DFT results

Crystal, System, Functional, Remark, Result
"amorphous mixed oxide of indium, gallium and zinc in the atomic proportions 1:4:1", "O atom (bonded to 1 In and 2 Ga at 1.83 to 2.13 Å), defect-free, quenched sample 6", r2SCAN, such values missed their lab check; a learned potential made the glass, ¹⁷O quadrupolar coupling constant C_Q 4.93 MHz; quadrupole asymmetry parameter η 0.30
fragmentation of adsorbed CH3CHCH2N(CH3)CH3 into CH3CHCH2 and N(CH3)2 adspecies on Al-terminated Ni2Al3(10-11), -, harmonic transition-state theory on optB88-vdW//rev-vdW-DF2, the same calculation in rev-vdW-DF2 missed its lab check on barriers, log10(kf/s⁻¹) at 200 °C 3.8; log10(kf/s⁻¹) at 300 °C 5.8; log10(kf/s⁻¹) at 400 °C 7.2; log10 of the backward rate constant in site⁻¹ s⁻¹ at 300 °C and unit coverages -4.4